PBE0-D3(BJ)//ωB97X-D3(BJ) gives the dissociative attachment process e + InFCl2 → F⁻ + InCl2 in the gas phase (remark: not checked against measurements) a minimum energy thermochemically required for the reaction at 0 K of 1.08 eV.
LAK predicts that HfReSi [P-62m] (structure optimized with r2SCAN) has an a-axis ρ₀λ figure of merit in the constant-mean-free-path approximation of 60.2 ×10⁻¹⁶ Ω m², a ρ₀λ product along c (constant mean free path approximation) of 19.9 ×10⁻¹⁶ Ω m² and a ρλ product (constant mean free path, from the direction-averaged conductivity) of 35.9 ×10⁻¹⁶ Ω m².